When gaseous HfCl3(OiPr)⁻ (doublet, anion of: trichloro(isopropoxo)hafnium) is calculated with ωB97X-D3(BJ), the widest Cl–Hf–O angle is 146 deg.
We ran ωB97X-D3(BJ) on gaseous HfCl3(OEt)⁻ (doublet, anion of: trichloro(ethoxo)hafnium) and found that its widest Cl–Hf–O angle is 146 deg.
When gaseous HfCl3(OCH2CF3)⁻ (doublet, anion of: trichloro(2,2,2-trifluoroethoxo)hafnium) is calculated with ωB97X-D3(BJ), the widest Cl–Hf–O angle is 149 deg.
We ran ωB97X-D3(BJ) on gaseous HfCl3(OSiMe3)⁺ (doublet, cation of: trichloro(trimethylsiloxo)hafnium) and found that its widest Cl–Hf–O angle is 108 deg.